DFT results

At the r2SCAN ΔSCF level, the Al-F pair (Al_{Ga}–F_{N}) in gallium nitride (GaN) (charge 0, atom: Al with 1 F at 1.75 Å and 3 N at 1.85 to 1.86 Å, part of the defect) (remark: such values missed their lab check, which had only other elements) shows an Al 2p core-level shift with respect to Al_Ga in the 0 charge state of 0.58 eV, an initial-state term of ΔE_B(Al 2p) (reference: Al on the Ga site, defect charge 0) of 0.47 eV and an Al 2p XPS shift due to final-state effects (referenced to aluminum substituting for gallium in the 0 charge state) of 0.11 eV.
At the HSE06 ΔSCF level, an Al atom (bonded to 4 O at 1.77 to 1.85 Å and 1 Cl at 2.36 Å; bonded to the added Cl; 0.3 Å into the amorphous InGaZnO4 from the interface) at an O vacancy with added 2 Cl (charge 0; 0.4 Å into the amorphous InGaZnO4 from the interface) in a stack of amorphous Al2O3 on amorphous InGaZnO4 (remark: atoms' shifts narrowly missed their lab check; one small model of the interface; includes a wider rearrangement of the stack; the frozen core made Al's shifts 12% off in test molecules) shows an E_B(Al 2p, with defect) − E_B(Al 2p, same atom without defect) of 0.18 eV.
At the r2SCAN ΔSCF level, the C-Ga pair (C_{O}–Ga_{Al}) in alpha-Al₂O₃ (R-3c) (charge +2, atom: Al with 5 O at 1.78 to 2.02 Å and 1 C at 2.05 Å, 2.0 Å from the defect) (remark: such values missed their lab check, which had only other elements) shows an Al 2p core-level shift relative to the perfect crystal of 0.79 eV, an initial-state Al 2p binding-energy shift with respect to the pristine crystal of 0.97 eV and a final-state term of the Al 2p CLS (referenced to the defect-free bulk) of -0.18 eV.
At the r2SCAN ΔSCF on HSE06 geometries level, an Al atom (bonded to 3 O at 1.77 to 2.17 Å and 1 C at 1.91 Å; 2.1 Å from the defect's centre; 0.9 Å into the amorphous Al2O3 from the interface at the C face (000-1) of 4H-SiC) at an O vacancy (charge +2; 1.8 Å into the amorphous Al2O3 from the interface at the C face (000-1) of 4H-SiC) in a stack of Al2O3 on 4H-SiC(0001) (remark: atoms' shifts narrowly missed their lab check; one small model of the interface; includes a wider rearrangement of the stack; atoms move off their sites; the frozen core made Al's shifts 12% off in test molecules) shows an Al 2p CLS vs. mean BE inside defect-free a-Al₂O₃ of 0.58 eV.